Simulation summary

Formula, Space group, Case, Functional, Tensile surface stress averaged over directions [N/m]
monoclinic Ba₃In₂P₄(101) surface, C2/c, In termination above P, r2SCAN+rVV10, 0.3